Computed values

Pb2Sn4Te3Se3 in C2/m, #12 by MS-PBEl (remark: doubtful: it includes the strain energy of another functional's geometry) → energy of mixing from PbSn2Te3 and PbSn2Se3 in the Immm structure 14.85 meV/atom
Sr2CaIn2As4 in C2/m, #12 by PBEsol (remark: doubtful: the cell and its end members may not have kept one structure) → energy of mixing from Sr3In2As4 and Ca3In2As4 in the C2/m structure -6.941 meV/atom